## Cl2 Cs1 Na1 in P4/mmm
DFT (LDA) results
remark: doubtful: the cell and its end members may not have kept one structure
mixing energy relative to NaCl and CsCl in the Fm-3m structure: 173.2 meV atom⁻¹